We ran HSE06 (partly with r2SCAN force constants) + T-matrix and Boltzmann transport on Mg at the C position in 4H-SiC (4H, C k site, neutral charge state, off-site Mg (interstitial–vacancy-like), defect concentration 1×10²⁰ cm⁻³, directionally averaged) (remark: the same calculation in r2SCAN missed its lab check; from a small supercell, whose images affect the defect strongly) and found that its relative lowering of the 300 K lattice thermal conductivity is 64 % and its excess thermal resistivity at room temperature is 3.8 m K/kW.